Ti5Rh4Pd in No. 123, (101) facet, 11.5-Å-thick slab
functional: DFT-LDA
remark: doubtful: it includes the strain energy of another functional's geometry
surface energy: 2.6 J/m2

SrAuBi in F-43m, (110) surface, 5.0 Å film
functional: PET-OMat-S (machine-learned potential)
surface energy: 0.5 J/m2

half-Heusler ZrNiBi, (110) facet, 11.0-Å-thick slab
functional: DFT (r2SCAN)
surface energy: 0.9 J/m2

Li2BaSiTe4 in I-42m, (100) surface, 3.7 Å film
functional: DFT (PBEsol)
surface energy: 0.3 J/m2

MnHgSe2 in No. 166, (11-20) facet, 10.0-Å-thick slab
functional: DFT (PBEsol)
surface energy: 0.5 J/m2

Ra2LaOsO6 in No. 225, (110) facet, 12.2-Å-thick slab
functional: TM
remark: not the ground state; doubtful: it includes the strain energy of another functional's geometry
surface energy: 1.3 J/m2

ordered In0.6Ga0.4P in No. 119, (100) facet, 4.0-Å-thick slab
functional: DFT (PBEsol)
surface energy: 0.6 J/m2

CsCNSe in No. 62, (010) facet, 15.9-Å-thick slab
functional: hybrid DFT (HSE06)
surface energy: 0.1 J/m2